Computed values

Lead substituting for bismuth (PbBi) in Bi3In3Se8 (R-3m) (1 out of 6) was studied in DFT-HSE06, where its average DOS within approximately ±0.4 eV of the Fermi level equals 0.179 states/eV per atom.